low-density a-InGaZnO4 model with ρ = 4.75 g·cm⁻³, O atom (bonded to 2 In and 1 Ga; 2.91 Å from the defect) at an O vacancy holding one H (charge +1; as H on metal; the missing O was bonded to 2 Ga and 1 Zn; nearest metals Ga at 1.7 Å, Ga at 1.9 Å, Zn at 2.3 Å, Ga at 3.6 Å and In at 3.8 Å); HSE06 on r2SCAN geometries (remark: such values missed their lab check; a learned potential made the glass); ¹⁷O C_Q: 5.07 MHz
amorphous SiO2 film surface with an areal OH density of 4.1/nm², bis(ethylcyclopentadienyl)ruthenium adsorbed on a full inhibitor layer of CF3COOH (bound by CF3COOH + OH* → C2O2F3* + H2O; 3.4 per nm²), less one molecule per cell,, 1.45 nm² cell, gas at 10 Pa; transition-state theory on r2SCAN+rVV10 (remark: not checked against measurements; one patch of a glass that a learned potential made; the slab has a lower form; with estimated vibrations); lg θeq for molecular adsorption at 250 °C, with no reactions considered: -7.0